DFT results

[r2SCAN ΔSCF on r2SCAN+rVV10 geometries] hydroxylated (-111) face of monoclinic-phase HfO2 bearing 2.3 terminal and 2.3 bridging OH groups per square nanometer, F atom (bonded to Hf of the surface) of intact adsorbed ClF3, at a coverage of 0.76/nm² (remark: not checked against measurements; partly dissociated, with a bond stretched by over 18%; at best metastable, as a reacted form is lower; less sure, as electrons probably drifted into a level that the hole pulls down): F 1s core-level binding energy shift ΔE_B referenced to F in the 1.71 Å F–Cl bond of the free ClF3 molecule = -2.90 eV, final-state (screening) part of the F 1s shift (relative to F bonded to Cl in gaseous ClF3, 1.71 Å from its heavy neighbour) = -1.98 eV